DFT results

## B9MgN (space group R-3m)
r²SCAN results
⟨V_Bader⟩(Mg): 5.6 Å3
⟨V_Bader⟩(B): 7.5 Å3
⟨V_Bader⟩(N): 13.2 Å3

## ErRb2TbTe4 (space group P2/m)
r2SCAN+rVV10 results
⟨V_Bader⟩(Rb): 29.5 Å3
⟨V_Bader⟩(Tb): 18.5 Å3
⟨V_Bader⟩(Er): 17.2 Å3
⟨V_Bader⟩(Te): 49.2 Å3

## Bi2Cs4NaRb (space group P-6m2)
r2SCAN+rVV10 results
⟨V_Bader⟩(Cs): 45.7 Å3
⟨V_Bader⟩(Rb): 33.4 Å3
⟨V_Bader⟩(Na): 17.2 Å3
⟨V_Bader⟩(Bi): 79.6 Å3

## AgTaO2(SeO3) (space group Pbcm)
r²SCAN results
⟨V_Bader⟩(Ag): 19.3 Å3
⟨V_Bader⟩(Ta): 9.2 Å3
⟨V_Bader⟩(Se): 15.1 Å3
⟨V_Bader⟩(O): 14.2 Å3